DFT results

HSE06 gives In3AlP2Sb2 (space group Amm2) a calculated E_gap of 0.65 eV.
r2SCAN predicts that Pt4Mn5 (space group I4/mmm) (on the lattice of Pt4Ni5) has a magnetic moment of 2.17 μB per atom.
PET-OMat-S (machine-learned potential) gives Sn2Si11C (space group Imm2) a bulk elastic modulus of 81 GPa.
PBEsol predicts that La2OsIrSi4 (space group Amm2, no. 38) has an atomic volume of 18.7 Å³ per atom.
HSE06 predicts that MgCd4O5 (space group I4/m, no. 87) (uniaxially strained by -1% along [100]) has a calculated E_gap of 1.30 eV.
HSE06 predicts that MgGeS2 (space group P4/mmm, no. 123) has an atomic volume of 18.6 Å³ per atom.
MS-PBEl gives La2Pd4Ga3Si (space group P-4m2, no. 115) an atomic volume of 19.2 Å³ per atom.
PBEsol gives MgSc2SnN4 (space group Pmm2, no. 25) a bulk elastic modulus of 152 GPa.
PET-OMat-S (machine-learned potential) predicts that La2YAg (space group I4/mmm, no. 139) has a Hill-averaged shear modulus GH of 20.11 GPa, an E_VRH of 50.46 GPa, a c11 of 60.30 GPa, a c12 of 23.08 GPa, a c13 of 25.00 GPa and a c33 of 44.51 GPa.
r2SCAN gives HfZrSiO6 (space group I4mm) (on the lattice of HfZrTiO6) an electron band mass of 0.28 m0.
mBEEF predicts that Ba2AlNbO6 (space group Fm-3m, no. 225) (remark: doubtful) has an electron band mass of 1.12 m0.
PBEsol gives Sc2AlSi2 (space group Immm) a bulk elastic modulus of 107 GPa.
r2SCAN predicts that Hg3TeSe2 (space group Cmc21, no. 36) (uniaxially strained by -2% along [001]) has an elastic strain energy of 2.303 meV atom⁻¹ and an applied uniaxial stress (σ > 0 for tension) of -1.137 GPa.
r2SCAN predicts that Ti5Rh (space group C2/m, no. 12) (shear strain of +2.25% between the [001] and [010] directions) has a mean nearest-neighbour distance of 2.654 Å, a distance from rhodium to the closest atom in its first coordination shell of 2.586 Å and a first-shell Rh bond distance (max.) of 3.338 Å.
r2SCAN gives Ga6AlBN4As4 (space group P1, no. 1) ((001) plane strained biaxially by +3%) an a of 6.916 Å, a b-axis length of 6.979 Å, a unit-cell edge length c of 6.996 Å, a mass density of 5.196 g/cm^3, a mean nearest-neighbour distance of 1.999 Å and a distance from aluminum to the closest atom in its first coordination shell of 1.870 Å.
PBEsol gives Hf4InC2Sb (space group P-6m2, no. 187) a formation energy per atom of -0.80 eV/atom.
HSE06 gives AgIn2F7 (space group R-3m, no. 166) (uniaxially strained by -1.5% along [0001]) a calculated lowest direct band-gap energy E_dir of 2.763 eV, an elastic strain energy of 1.295 meV atom⁻¹ and an applied uniaxial stress (σ > 0 for tension) of -1.704 GPa.
PBEsol gives MoPtAu (space group Cmmm, no. 65) (in the unit cell of MoPdPt) a DOS within ~0.2 eV of EF of 0.677 states/eV per atom, a Hill-averaged shear modulus GH of 115.4 GPa, an E_VRH of 309.1 GPa, a Poisson's ratio from the Hill-averaged bulk and shear moduli of 0.340, a polycrystalline longitudinal elastic wave velocity vl of 5.099 km/s and a vt (polycrystal) of 2.513 km/s.
r2SCAN+D3(BJ) gives Zn2SeO (space group P-4m2, no. 115) (remark: doubtful) a hole effective mass (harmonic mean over directions) of 0.681 m0.
r2SCAN predicts that Ba2Sc3GaO8 (space group P3, no. 143) has a formation energy per atom of -3.15 eV/atom.
PBEsol predicts that WTiSi2C4 (space group P3m1, no. 156) (P3m1 ordered phase, 20% dissimilar pairs) has an atomic volume of 11.6 Å³ per atom.
GFN1-xTB (tight binding) predicts that In4AlP5 (space group I-4m2, no. 119) has an atomic volume of 25.4 Å³ per atom.
r2SCAN predicts that Cd3PbS3Se (space group P4/mmm, no. 123) has a DOS within ~0.2 eV of EF of 0.116 states/eV per atom.
PBEsol gives antiperovskite FeCo3N (uniaxially strained by -1.2% along [110]) a DOS within ~0.2 eV of EF of 0.806 states/eV per atom, a degree of spin polarisation around EF of -68.26 %, a maximum local spin moment of 3.032 Bohr magnetons, a magneto-crystalline anisotropy energy per atom (positive values indicate an easy axis) of -0.005 meV atom⁻¹, a volumetric magnetocrystalline anisotropy Kmc (positive for easy axis, negative for easy plane) of -0.075 MJ/m³ and an orbital contribution to the magnetic moment of the most magnetic element of 0.078 Bohr magnetons.